Computed values

r²SCAN predicts that IrCaSi2 (No. 63) has a net magnetization of 0.00 μB per atom. r²SCAN gives Zr5S2 (C2/c) a K0 of 125 GPa.